{"compound": "Hf2CTe", "space_group": "R3m", "method": "MACE-MPA-0 (machine-learned potential)", "bulk modulus B [GPa]": 155}
{"compound": "Co3Ni3Cu2", "space_group": "Pmm2", "system": "1 + 1 superlattice", "method": "EAM (force field)", "bulk modulus B [GPa]": 161}
{"compound": "YZn2AlGa", "space_group": "Pma2", "system": "2 + 2 superlattice", "method": "PET-MAD-S 1.6 (machine-learned potential)", "bulk modulus B [GPa]": 80}
{"compound": "NbMoWAl", "space_group": "P4/mmm", "system": "1 + 1 superlattice", "method": "HSE06 hybrid DFT", "bulk modulus B [GPa]": 220}